compound & space group & system & method & result \\
\hline
TiTaO4 & P2/c & (001) surface, 5.0 Å film & r2SCAN meta-GGA & magnetic moment per atom 0.17 Bohr magnetons per atom \\
Zr9Si15Ge2C22 & P3 & close pair & r2SCAN meta-GGA & maximum atom-resolved spin moment 0.000 μ_B \\